Calculated properties

Task: estimate the PET-MAD-S 1.6 (machine-learned potential) result for K2BaSrI6 (R3) (-0.5% biaxial strain in the (0001) plane).
Answer: cell volume per atom 50 Å³ per atom

Q: What does DFT-r2SCAN give for NiIn2 (Fm-3m)?
A: The cell volume per atom is 20 Å³ per atom.